First-principles data

RPBE//rev-vdW-DF2 run on the reaction CH2C* → CH2* + C* on Ru(10-15) (remark: not checked against measurements) finished: reaction energy (each species adsorbed separately) = 0.24 eV
r²SCAN+rVV10//rev-vdW-DF2 run on CH2CCCCH* → CHCCCCH* + H* on Mo(110) (remark: not checked against measurements) finished: reaction energy (each species adsorbed separately) = -0.64 eV